crystal & system & functional & remark & result \\
\hline
wurtzite-structure AlN containing 16.7 at.% calcium and 16.7 at.% zirconium relative to total cations & (0001) film, -1% biaxial strain, one Al₃₂Ca₈Zr₈N₄₈ SQS, single-domain & r2SCAN+rVV10 & not checked against measurements & piezoelectric constant e33 1.60 C/m²; piezoelectric constant e31 -0.82 C/m²; piezoelectric constant e15 -0.42 C/m²; e31,f -1.63 C/m² \\
wurtzite Al₀.₆₇Sc₀.₃₃N with Mg on 12.5% of the cation sites and compensating vacancies on 4.17% of the N sites & zero stress, single Al₂₆Sc₁₆Mg₆N₄₆ SQS, monodomain state & HSE06 & not checked against measurements & piezoelectric constant e33 2.75 C/m²; piezoelectric constant e31 -0.62 C/m²; piezoelectric constant e15 -0.23 C/m²; e31,f -2.70 C/m² \\
ZrO₂ in the polar orthorhombic phase (space group Pca2_1, No. 29) with uncompensated V_O on 1.56% of O sites & (001) layer strained +2% along both in-plane axes, Zr₃₂O₆₃ cell, single ferroelectric domain, long axis labeled 1, polarized along axis 3 relative to the fluorite structure & r²SCAN & not checked against measurements & piezoelectric constant e33 -2.30 C/m²; piezoelectric constant e31 -3.22 C/m²; piezoelectric constant e32 -2.22 C/m²; piezoelectric constant e15 -0.58 C/m²; piezoelectric constant e24 0.56 C/m² \\
Ba-substituted polar orthorhombic ZrO₂ with Ba on 6.25% of cation sites and 3.12% of the O sites vacant to compensate it & single-domain (001) epitaxial film at +2% in-plane biaxial strain, single Zr₃₀Ba₂O₆₂ SQS, 1 ∥ long axis, 3 ∥ polarization defined relative to the fluorite phase & LDA & not checked against measurements & piezoelectric constant e33 -2.44 C/m²; piezoelectric constant e31 -2.12 C/m²; piezoelectric constant e32 -2.47 C/m²; piezoelectric constant e15 -0.54 C/m²; piezoelectric constant e24 0.40 C/m² \\